First-principles data

| Formula | System | Method | Remark | Result |
|---|---|---|---|---|
| fragmentation of adsorbed SiF3N(CH3)2 into N(CH3)2 and SiF3 adspecies on Si-terminated t-MoSi2(112) | - | rev-vdW-DF2 | - | N-Si distance in the transition state (breaking bond) 1.92 Å; magnitude of the transition state's imaginary frequency (rigid slab) 72 cm-1; net Bader charge on the adsorbate in the transition state -0.40 e; zero-point correction to the forward barrier -0.01 eV |
| splitting of SiH3N(CH3)2* into N(CH3)2* and SiH3* on the TaSi2(10-12) surface with silicon as the outermost layer | - | rev-vdW-DF2 | the saddle has no imaginary mode on a rigid slab | N-Si distance in the transition state (breaking bond) 2.57 Å; net Bader charge on the adsorbate in the transition state -1.08 e; zero-point correction to the forward barrier -0.08 eV |
| bond scission in SiIN(C(CH3)(NCH(CH3)2))(CH(CH3)2)* giving iPr-amd* + SiI* on NiSi(111) with mixed Ni/Si termination | iPr-amd: N,N'-diisopropylacetamidinate | rev-vdW-DF2 | the saddle has no imaginary mode on a rigid slab; the saddle is mainly another motion than the bond's breaking | N-Si distance in the transition state (breaking bond) 1.99 Å; net Bader charge on the adsorbate in the transition state -0.55 e; zero-point correction to the forward barrier 0.03 eV |
| SiN(C(CH3)(NCH3))(CH3)_ad → Me-amd_ad + Si_ad at the iridium (111) surface | Me-amd: N,N'-dimethylacetamidinate | rev-vdW-DF2 | - | N-Si distance in the transition state (breaking bond) 2.43 Å; magnitude of the transition state's imaginary frequency (rigid slab) 123 cm-1; net Bader charge on the adsorbate in the transition state 0.71 e; zero-point correction to the forward barrier -0.03 eV |
| reaction SiN(CH3)2* + H* → HN(CH3)2* + Si* on Si-terminated C54-TiSi2(111) | - | rev-vdW-DF2 | the saddle is only one stage's, and another may be higher; DFT didn't follow the whole path | N-Si distance in the transition state (breaking bond) 1.86 Å; N-H distance in the transition state (forming bond) 1.56 Å; magnitude of the transition state's imaginary frequency (rigid slab) 952 cm-1; net Bader charge on the adsorbate in the transition state -0.23 e; zero-point correction to the forward barrier -0.06 eV |
| SiBr2N(CH3)2* dissociation to N(CH3)2* and SiBr2* on the Si termination of ZrSi2(021) (c < a < b setting) | - | rev-vdW-DF2 | - | N-Si distance in the transition state (breaking bond) 2.73 Å; magnitude of the transition state's imaginary frequency (rigid slab) 147 cm-1; net Bader charge on the adsorbate in the transition state -0.92 e; zero-point correction to the forward barrier -0.04 eV |
| reaction SiCl2N(CH3)2* → N(CH3)2* + SiCl2* on Si-terminated IrSi(011) (axes b < a < c) | - | rev-vdW-DF2 | - | N-Si distance in the transition state (breaking bond) 2.75 Å; magnitude of the transition state's imaginary frequency (rigid slab) 88 cm-1; net Bader charge on the adsorbate in the transition state -0.17 e; zero-point correction to the forward barrier -0.06 eV |
| *SiN(CH3)2 → *N(CH3)2 + *Si over W(110) | - | rev-vdW-DF2 | - | N-Si distance in the transition state (breaking bond) 2.65 Å; magnitude of the transition state's imaginary frequency (rigid slab) 105 cm-1; net Bader charge on the adsorbate in the transition state -0.53 e; zero-point correction to the forward barrier -0.05 eV |
| reaction SiH2N(CH3)2* → N(CH3)2* + SiH2* on Si-terminated PtSi(011) (axes b < a < c) | - | rev-vdW-DF2 | - | N-Si distance in the transition state (breaking bond) 2.56 Å; magnitude of the transition state's imaginary frequency (rigid slab) 182 cm-1; net Bader charge on the adsorbate in the transition state -0.05 e; zero-point correction to the forward barrier -0.07 eV |
| reaction Si(CH3)2(N(C(CH3)(NCH3))(CH3))* → Me-amd* + Si(CH3)2* on Ru(0001) | Me-amd: N,N'-dimethylacetamidinate | rev-vdW-DF2 | - | N-Si distance in the transition state (breaking bond) 2.41 Å; magnitude of the transition state's imaginary frequency (rigid slab) 128 cm-1; net Bader charge on the adsorbate in the transition state -0.01 e; zero-point correction to the forward barrier -0.04 eV |
| reaction SiN(C(CH3)(NCH3))(CH3)* → Me-amd* + Si* on Sc/Si-terminated ScSi(010) (axes c < a < b) | Me-amd: N,N'-dimethylacetamidinate | rev-vdW-DF2 | the program warned about an electronic state | N-Si distance in the transition state (breaking bond) 2.36 Å; magnitude of the transition state's imaginary frequency (rigid slab) 151 cm-1; net Bader charge on the adsorbate in the transition state -1.18 e; zero-point correction to the forward barrier -0.03 eV |
| surface reaction SiH2N(CH3)2_ads → N(CH3)2_ads + SiH2_ads over Mo(321) | - | rev-vdW-DF2 | - | N-Si distance in the transition state (breaking bond) 2.41 Å; magnitude of the transition state's imaginary frequency (rigid slab) 187 cm-1; net Bader charge on the adsorbate in the transition state -0.73 e; zero-point correction to the forward barrier -0.04 eV |
| splitting of SiFN(CH3)2* into N(CH3)2* and SiF* on the CoSi2(111) surface with silicon as the outermost layer | - | rev-vdW-DF2 | - | N-Si distance in the transition state (breaking bond) 2.46 Å; magnitude of the transition state's imaginary frequency (rigid slab) 81 cm-1; net Bader charge on the adsorbate in the transition state -0.44 e; zero-point correction to the forward barrier -0.04 eV |
| the reaction SiF2N(CH3)2* → N(CH3)2* + SiF2* on Co/Si-terminated CoSi(100) | - | rev-vdW-DF2 | - | N-Si distance in the transition state (breaking bond) 2.72 Å; magnitude of the transition state's imaginary frequency (rigid slab) 231 cm-1; net Bader charge on the adsorbate in the transition state -0.45 e; zero-point correction to the forward barrier -0.04 eV |
| the reaction SiH2N(CH3)2* → N(CH3)2* + SiH2* on Si-terminated MnP-type RhSi(011) (axes b < a < c) | - | rev-vdW-DF2 | - | N-Si distance in the transition state (breaking bond) 2.64 Å; magnitude of the transition state's imaginary frequency (rigid slab) 132 cm-1; net Bader charge on the adsorbate in the transition state -0.14 e; zero-point correction to the forward barrier -0.04 eV |
| cleavage of SiH2N(CH3)2* into N(CH3)2* and SiH2* on δ-Ni2Si(100) terminated by Ni (axis convention b < a < c) | - | rev-vdW-DF2 | - | N-Si distance in the transition state (breaking bond) 2.79 Å; magnitude of the transition state's imaginary frequency (rigid slab) 122 cm-1; net Bader charge on the adsorbate in the transition state -0.32 e; zero-point correction to the forward barrier -0.03 eV |